Computed values

Ge dangling bond (backed by two Si and one Ge) with added OH near the interface of SiO2 on relaxed Si0.5Ge0.5(001), 1.4 Å into the Si0.5Ge0.5 from interface 1 | hybrid DFT (HSE06) (remark: one site in one model; its depth differs with its charge) | net spin magnetic moment in charge state 0 0.00 μB
O vacancy in the interfacial region between an amorphous Al2O3 film and the ZnO(11-20) substrate, 1.7 Å into the amorphous Al2O3 from interface 1, at a site bonded to 3 Al | hybrid DFT (HSE06) (remark: one site in one model) | net spin magnetic moment in charge state 0 0.00 μB | closest Al–Al distance across the vacancy at charge 0 2.88 Å
an N vacancy near the interface of Si3N4 on Si(111), 0.8 Å into the amorphous Si3N4 from interface 1, at a site bonded to 3 Si | hybrid DFT (HSE06) (remark: one site in one model) | net spin magnetic moment in charge state -1 0.00 μB | closest Si–Si distance across the vacancy at charge -1 2.42 Å
N on O's site with added H near the interface of amorphous Al2O3 on amorphous In3GaZn2O8, 2.4 Å into the amorphous In3GaZn2O8 from interface 1 | hybrid DFT (HSE06) (remark: one site in one model; the passivant doesn't stay bonded at the defect; its depth differs with its charge) | net spin magnetic moment in charge state +6 0.00 μB
a C vacancy near the interface of SiO2 on 4H-SiC(1-100), 2.0 Å into the 4H-SiC from interface 1, at a site bonded to 4 Si | hybrid DFT (HSE06) (remark: one site in one model; the defect moves or rebonds away from this site) | net spin magnetic moment in charge state +2 0.00 μB | closest Si–Si distance across the vacancy at charge +2 3.15 Å
an O vacancy with added H and F near the interface of orthorhombic Hf0.5Zr0.5O2(100) on amorphous SiO2, 0.3 Å into the orthorhombic Hf0.5Zr0.5O2 from interface 1 | hybrid DFT (HSE06) (remark: one site in one model) | net spin magnetic moment in charge state 0 0.00 μB
interstitial copper near the interface between amorphous Al2O3 and the underlying amorphous InGaZn4O7, 1.8 Å into the amorphous Al2O3 from interface 1, bonded to 4 O at charge +3, bonded to 4 O at charge +1 | hybrid DFT (HSE06) (remark: one site in one model) | net spin magnetic moment in charge state +1 0.00 μB | closest-neighbor bond length of the Cu atom, to O, charge state +1 1.919 Å | Q(Cu) from IAO analysis, charge state +1 0.83 e
Ga-on-Si substitution near the Si3N4/polar GaN interfaces, 4.0 Å into the amorphous Si3N4 from interface 1, the Ga face, (0001), of GaN against Si3N4, at a site bonded to 4 N | hybrid DFT (HSE06) (remark: one site in one model) | net spin magnetic moment in charge state -1 0.00 μB | closest-neighbor bond length of the Ga atom, to N, charge state -1 1.832 Å | Q(Ga) from IAO analysis, charge state -1 0.88 e